First-principles data

YSc2N3 (yttrium scandium nitride) (C2/m), biaxially strained by +3% in the (100) plane | r2SCAN | unit-cell parameter a: 16.92 Å | b-axis length: 3.383 Å | unit cell dimension c: 5.864 Å | D_calc: 4.657 g/cm^3 | average nearest-neighbor distance: 2.321 Å | shortest N nearest-neighbour distance: 2.294 Å
TiTaSi4 (titanium tantalum silicide) (F222) | LDA | unit-cell parameter a: 4.751 Å | b-axis length: 8.207 Å | unit cell dimension c: 8.509 Å | D_calc: 6.829 g/cm^3 | average nearest-neighbor distance: 2.516 Å
Pb2TiSnO6 (lead titanium tin oxide) (Amm2) | PBE | unit-cell parameter a: 3.999 Å | b-axis length: 7.997 Å | unit cell dimension c: 8.693 Å | D_calc: 8.088 g/cm^3 | average nearest-neighbor distance: 2.051 Å
Cr2SnO6 (chromium tin oxide) (Aea2) | PBE+U | unit-cell parameter a: 4.859 Å | b-axis length: 14.64 Å | unit cell dimension c: 5.106 Å
AlBNAs (R3m) | PBEsol | unit-cell parameter a: 3.249 Å | unit cell dimension c: 16.26 Å | D_calc: 4.248 g/cm^3 | average nearest-neighbor distance: 1.791 Å | shortest B nearest-neighbour distance: 1.582 Å | d_max from B to its first coordination shell: 1.582 Å
Ta2Nb4AsP5 (Cm), +2% uniaxial strain parallel to [010] | r2SCAN | unit-cell parameter a: 11.90 Å | b-axis length: 3.409 Å | unit cell dimension c: 10.02 Å | D_calc: 8.202 g/cm^3 | average nearest-neighbor distance: 2.544 Å | shortest Ta nearest-neighbour distance: 2.538 Å
Ge2BiSb3Te8 (Pm), biaxially strained by -2% in the (001) plane | rev-vdW-DF2 | unit-cell parameter a: 7.308 Å | b-axis length: 4.208 Å | unit cell dimension c: 14.34 Å | D_calc: 6.650 g/cm^3 | average nearest-neighbor distance: 2.962 Å | shortest Ge nearest-neighbour distance: 2.815 Å
ordered Hf0.5Ti0.5N (P4/mmm) | PBEsol | unit-cell parameter a: 3.096 Å | unit cell dimension c: 4.361 Å | D_calc: 10.11 g/cm^3 | average nearest-neighbor distance: 2.181 Å
ordered Ga0.5Al0.5P (P-4m2), biaxially strained by +0.5% in the (001) plane | PBE | unit-cell parameter a: 3.916 Å | unit cell dimension c: 10.94 Å | D_calc: 3.140 g/cm^3 | average nearest-neighbor distance: 2.386 Å | shortest Ga nearest-neighbour distance: 2.389 Å | d_max from Ga to its first coordination shell: 2.392 Å
HfTa2Nb2N5 (I4mm) | PBEsol | unit-cell parameter a: 3.097 Å | unit cell dimension c: 22.32 Å | D_calc: 12.35 g/cm^3 | average nearest-neighbor distance: 2.180 Å | shortest Nb nearest-neighbour distance: 2.195 Å | d_max from Nb to its first coordination shell: 2.373 Å
intermetallic Ba5EuAu20Zn2 (Pmm2) | PBE+U | unit-cell parameter a: 6.798 Å | b-axis length: 16.51 Å | unit cell dimension c: 5.962 Å
ordered Mg0.125Zn0.875O (C2/m), biaxially strained by +0.5% in the (001) plane | PBEsol | unit-cell parameter a: 10.05 Å | b-axis length: 3.034 Å | unit cell dimension c: 10.40 Å | D_calc: 6.488 g/cm^3 | average nearest-neighbor distance: 2.118 Å | shortest Mg nearest-neighbour distance: 2.110 Å